DFT results

At the HSE06 level, a N substitutional on Se (N_Se) in SnGa4Sb2Se [I-42m] shows an ε(0/-) − Ev of 0.02 eV and an Ec − ε(0/-) of 0.65 eV.

At the r2SCAN level, a pair of C_W and W_C antisite defects in δ-tungsten carbide (charge: 0) shows a formation energy of a pair of neighbouring anti-site defects of 17.19 eV.